tricopper nitride (space group Pm-3m) was studied in DFT (r2SCAN), where its shear modulus (Hill average) equals 41.11 GPa, its Young's modulus (Hill average) equals 111.5 GPa, its elastic constant C11 equals 268.2 GPa, its elastic constant C12 equals 59.87 GPa and its elastic constant C44 equals 19.48 GPa.

Within PET-OMat-S (machine-learned potential), BiIn5Ag2Ni2 (space group P3m1) is found to have a shear modulus (Hill average) of 14.59 GPa, a Young's modulus (Hill average) of 40.52 GPa, an elastic constant C11 of 87.73 GPa, an elastic constant C12 of 60.07 GPa, an elastic constant C13 of 44.71 GPa and an elastic constant C33 of 77.89 GPa.

Cs2MgClI3 (space group Immm) was studied in DFT (r2SCAN), where its shear modulus (Hill average) equals 5.89 GPa, its Young's modulus (Hill average) equals 15.70 GPa, its Poisson's ratio (Hill average) equals 0.333, its longitudinal speed of sound in a polycrystal equals 2.426 km/s and its transverse speed of sound in a polycrystal equals 1.213 km/s.

Within DFT (PBEsol), Al3Ga2InAs6 (space group P3m1) is found to have a shear modulus (Hill average) of 36.68 GPa, a Young's modulus (Hill average) of 93.24 GPa, an elastic constant C11 of 121.1 GPa, an elastic constant C12 of 46.30 GPa and an elastic constant C13 of 32.93 GPa.

Within DFT (PBEsol), AlInPSb (space group Pmc2_1) is found to have a shear modulus (Hill average) of 29.31 GPa, a Young's modulus (Hill average) of 75.58 GPa, a Poisson's ratio (Hill average) of 0.289, a Vickers hardness (empirical estimate) of 4.426 GPa and a longitudinal speed of sound in a polycrystal of 4.659 km/s.

TiGe2SiO8 (space group Cmmm) was studied in MACE-MPA-0 (machine-learned potential), where its shear modulus (Hill average) equals 138.5 GPa, its Young's modulus (Hill average) equals 343.2 GPa, its Poisson's ratio (Hill average) equals 0.239, its longitudinal speed of sound in a polycrystal equals 8.892 km/s, its transverse speed of sound in a polycrystal equals 5.207 km/s and its elastic Debye temperature equals 812.7 K.

SnRhTa4 (space group I422) was studied in MACE-MPA-0 (machine-learned potential), where its shear modulus (Hill average) equals 43.07 GPa, its Young's modulus (Hill average) equals 121.5 GPa, its elastic constant C11 equals 290.3 GPa, its elastic constant C12 equals 208.7 GPa, its elastic constant C13 equals 169.0 GPa and its elastic constant C33 equals 352.8 GPa.

Within PET-OMat-S (machine-learned potential), RhNaS2 (space group R-3m) is found to have a shear modulus (Hill average) of 33.64 GPa, a Young's modulus (Hill average) of 86.28 GPa, an elastic constant C11 of 153.1 GPa, an elastic constant C12 of 49.16 GPa, an elastic constant C13 of 38.90 GPa and an elastic constant C33 of 74.57 GPa.